At the scalar-relativistic ωB97M-V level, a free pair of neutral cobalt and lead atoms (lowest state found, head-on (180° c.m. scattering), c.m. energies) (remark: not checked against measurements; lacks spin-orbit coupling, which matters here) shows a minimum approach distance at an energy of 1 eV of 1.978 Å, a minimum approach distance at an energy of 3 eV of 1.861 Å, a minimum approach distance at an energy of 10 eV of 1.662 Å, a minimum approach distance at an energy of 30 eV of 1.425 Å and a minimum approach distance at an energy of 100 eV of 1.147 Å.